Computed values

| Compound | Space group | System | Theory | Hole mass (harmonic mean over directions) [m_e] | Energy relative to the unstrained cell [meV/atom] | Uniaxial stress, positive in tension [GPa] |
|---|---|---|---|---|---|---|
| Al8P3As5 | Pm | -2.4% uniaxial strain along [001] | DFT-LDA | 0.277 | 5.327 | -3.309 |